Simulation summary

- tetragonal ordered GaP0.2Sb0.8 [I-4], Ge_{Ga} (next to 4 Sb), sublattice concentration 1/20: hybrid DFT (HSE06) computed width of the largest electronic gap close to EF 0.832 eV, computed highest occupied to lowest unoccupied eigenvalue gap 0.000 eV
- BaCa2MgSe4 [Cmcm], As substituting for Se (next to 4 Ca), 1 in 16: hybrid DFT (HSE06) computed width of the largest electronic gap close to EF 1.341 eV, computed highest occupied to lowest unoccupied eigenvalue gap 1.341 eV, M_tot per cell 1 μB, maximum atom-resolved spin moment 0.547 μB